DFT results

formula	space group	method	volume [Å³/atom]
IrPt3Si4	Pm	PBE	15.1